With HISS+SOC, we obtain for the (11-20) surface of In3GaAs4 [P3m1] (6.3 Å film) a CBM depth below vacuum of 4.1 eV.

With PBEsol, we obtain for BaCa₂Mg(110) surface [P4/mmm, #123] (slab thickness = 8.3 Å) an electron work function of 2.5 eV.

With r2SCAN, we obtain for the (11-20) surface of InBSb2 [P3m1] (6.1 Å film) a surface energy of 0.1 J/m2.

Calculations on an atomically thin sheet of BiIn₂Sb₃Te₉ [Cm, #8] (N = 2 layers) with r2SCAN+D3(BJ) yield a cleavage energy of 0.3 J/m2.

Calculations on AgIn₄(100) surface [I4/m, #87] (slab thickness = 10.3 Å) with r2SCAN (remark: doubtful) yield a mean density of states in a window of roughly ±0.2 eV centred on EF of 0.324 states/eV per atom.

With r2SCAN+rVV10, we obtain for Na₂CrF₄(010) surface [P2₁/c, #14] (slab thickness = 4.7 Å) a highest spin magnetic moment among all atomic sites of 3.185 μ_B.

Calculations on Hf₃ZrTi₂N₄ [Cm, #8] with r2SCAN yield a formation energy per atom of -1.7 eV per atom.

With evGW0@r2SCAN, we obtain for nitrogen on the oxygen site (NO) (site 8 of 9) in Al₂O₃ [Pm, #6] (on 1 of 18 sublattice sites) a computed highest occupied to lowest unoccupied eigenvalue gap of 4.704 eV.

With SevenNet-l3i5 (machine-learned potential), we obtain for Cs2AlF5 [P4/mmm] a single-crystal elastic constant C44 of 12.99 GPa, a Poisson's ratio (Hill) of 0.257, an aggregate compressional wave velocity VP of 3.352 km/s, a polycrystalline transverse sound velocity of 1.917 km/s and a Debye temperature from elastic constants of 227.1 K.

With PBEsol, we obtain for lead on the cobalt site (PbCo) in Hg2CuTi-type Mn₂CoGe (on 1 of 8 sublattice sites) (remark: doubtful) a lattice constant a of 5.763 angstrom, a mean dopant-site bond length (CN = 8) of 2.667 angstrom and a relative change in volume per atom of 6.243 %.

Calculations on indium on the bismuth site (InBi) in Ga₃Bi [P4mm, #99] (on 1 of 8 sublattice sites) with r2SCAN+SOC (remark: doubtful: it includes the strain energy of another functional's geometry) yield a substitutional energy of -0.3 eV.

Calculations on the (11-20) surface of CaHSBr [P63mc] (10.8 Å film) with HSE06 yield a computed direct gap Eg,dir of 5.080 eV.

Calculations on Cr₃Al₄(100) surface [I4/mmm, #139] (slab thickness = 4.5 Å) with AM05 (remark: doubtful) yield a total magnetic moment per atom of 0.9 Bohr magnetons per atom.

With r2SCAN, we obtain for a neutral missing titanium atom (VTi) (site 4 of 4) in Ti₉ZnIn₂ [P4/mmm, #123] (24 atoms/cell) a mean radial displacement of the defect's first coordination shell (positive outward) of -0.005 angstrom and a greatest distance moved by any host atom of 0.094 angstrom.

With PBEsol, we obtain for La₂Zn₆SiGe [Amm2, #38] a volume of 18 Å^3/atom.

With r2SCAN, we obtain for a neutral missing gold atom (VAu) (next to 5 In and 3 Sn) in Au₄In₄Sn₃Sb [P1, #1] (36 atoms/cell) a mean radial displacement of the defect's first coordination shell (positive outward) of -0.158 angstrom and a greatest distance moved by any host atom of 0.219 angstrom.